Formula; Space group; System; Functional; Remark; Result
La2MgPt3Si4; P-4m2; -; r2SCAN meta-GGA; -; "La 5d partial density of states at the Fermi level per eV per La atom 0.44; La 4f partial density of states at the Fermi level per eV per La atom 0.085; Pt 5d partial density of states at the Fermi level per eV per Pt atom 0.19; Si 3p partial density of states at the Fermi level per eV per Si atom 0.30"
SrAgBeF5; Cmcm; -; r2SCAN meta-GGA; -; "4d orbital population per Ag atom (occupied states) 9.9; mean energy of the filled silver 4d states measured from the valence band edge -1.36 eV; 2p orbital population per F atom (occupied states) 5.7; mean energy of the filled fluorine 2p states measured from the valence band edge -4.28 eV"
CoPdSe4; P2/m; -; r2SCAN+rVV10; -; "imaginary part of the interband dielectric function at 3 eV 13; imaginary part of the interband dielectric function at 5 eV 4.7"
ordered CdTe0.2S0.8; P3m1; -; r2SCAN+rVV10; -; "4d orbital population per Cd atom (occupied states) 10; mean energy of the filled cadmium 4d states measured from the valence band edge -8.93 eV; 5s orbital population per Te atom (occupied states) 1.9; mean energy of the filled tellurium 5s states measured from the valence band edge -11.24 eV; 5p orbital population per Te atom (occupied states) 5.1; mean energy of the filled tellurium 5p states measured from the valence band edge -2.44 eV"
CaRh2Sn; P4/mmm; -; r2SCAN meta-GGA; -; product of resistivity and electron mean free path along the least favourable axis 38.2 ×10⁻¹⁶ Ω m²
Hf2VIr3; R-3m; -; r2SCAN meta-GGA; -; density of states at the Fermi level 0.78 per eV per atom
PdAgGa4; Fddd; -; r2SCAN meta-GGA; -; "imaginary part of the interband dielectric function at 0.5 eV 37; imaginary part of the interband dielectric function at 0.75 eV 25; imaginary part of the interband dielectric function at 1 eV 22; imaginary part of the interband dielectric function at 1.25 eV 24; imaginary part of the interband dielectric function at 1.5 eV 23; imaginary part of the interband dielectric function at 2 eV 29"
Sr2Pd4InSn3; P-4m2; -; r2SCAN meta-GGA; -; density of states at the Fermi level 0.51 per eV per atom
Sc3TaFe8; R3m; -; r2SCAN meta-GGA; -; "3d orbital population per Sc atom (occupied states) 2.0; scandium 3d band centre (filled states only, Fermi level at zero) -1.79 eV; 5d orbital population per Ta atom (occupied states) 4.1; tantalum 5d band centre (filled states only, Fermi level at zero) -2.43 eV; 3d orbital population per Fe atom (occupied states) 6.8; iron 3d band centre (filled states only, Fermi level at zero) -2.37 eV"
FrSrSb; P4/nmm; -; r2SCAN+rVV10 shifted to the HSE06 gap; -; "n_∞ 2.51; ε_∞ 6.31; real refractive index (589 nm) 3.30; birefringence Δn at long wavelengths 0.055; birefringence (λ = 589 nm) 0.427; direct absorption onset at α = 1 μm⁻¹ 2.09 eV"
ordered AgTe0.5Se1.5; Immm; -; r2SCAN meta-GGA; -; calculated E_g (with SOC) 0.00 eV
La5ZnIn4; P4/mmm; -; r2SCAN meta-GGA; metallic, and in good metals electrons carry most of the heat; "K/μ 2.09; longitudinal sound velocity v_L 3.47 km/s; transverse wave speed c_T 1.87 km/s; Debye velocity 2.09 km/s; θ_Debye 200 K; lower limit of lattice thermal conductivity 0.41 W m-1 K-1"
Ca2LuRuO6; C2/m; -; r2SCAN meta-GGA; -; separation of the two highest valence bands in the VBM spin channel 0.07 eV
FePd6Ag; P4/mmm; -; r2SCAN meta-GGA; -; "volume-normalized absorption cross section of a small nanosphere in water (400–700 nm) 15 μm²/μm³; volume-normalized absorption cross section of a small nanosphere in water (700–1350 nm) 3.5 μm²/μm³"
Cu2Co3PdSe8; R3m; -; r2SCAN meta-GGA; -; "volume-normalized absorption cross section of a small nanosphere in water (400–700 nm) 18 μm²/μm³; volume-normalized absorption cross section of a small nanosphere in water (700–1350 nm) 6.6 μm²/μm³"
Sc5Se2; C2/c; -; r2SCAN meta-GGA; -; net spin moment 0.0 Bohr magnetons per atom
C8H8O4W; Aea2; -; r2SCAN+rVV10; -; "shear modulus μ 4.6 GPa; Young's modulus 12.1 GPa; lateral contraction ratio ν 0.30; theoretical density 2.50 g/cm^3; bulk modulus (K) 10.0 GPa; universal anisotropy factor A_U 2.2"
NaSn3SbTe5; R3m; tin-119 Mössbauer spectra; r2SCAN+rVV10; -; average isomer shift relative to CaSnO3 or SnO2 3.47 mm/s
Sr2RhP; R3m; -; HSE06 hybrid DFT; -; calculated band gap E_g 0.0 eV
C4H14N2O10Te2V2; P-1; -; r2SCAN+U+rVV10; -; calculated band gap E_g 3.2 eV
pseudo-scheelite CsReO4; -; -; r2SCAN meta-GGA; -; "stiffness coefficient c11 20.8 GPa; stiffness coefficient c12 15.5 GPa; stiffness coefficient c13 7.3 GPa; stiffness coefficient c22 31.4 GPa; stiffness coefficient c23 12.7 GPa; stiffness coefficient c33 31.1 GPa"
PmDyO2Se; P21/m; -; r2SCAN meta-GGA; 4f levels left out; calculated band gap E_g 3.0 eV
Sr2LaInSe4; P2/m; -; r2SCAN+rVV10; -; "NN La–Se separation 3.00 Å; NN Sr–Se separation 3.07 Å; NN In–Se separation 3.15 Å"
Ba4Pt3Cu; Pmm2; -; r2SCAN meta-GGA; -; "NN Pt–Cu separation 2.61 Å; Pt–Pt nearest-neighbor distance 2.96 Å; NN Ba–Cu separation 3.18 Å; NN Ba–Pt separation 3.20 Å"